{"compound": "AgScS2", "space_group": "R-3m", "method": "r²SCAN", "effective mass of electrons [m0]": 0.42}
{"compound": "Zn2Sn4S3Se3", "space_group": "P3m1", "method": "HISS", "effective mass of electrons [m0]": 0.92}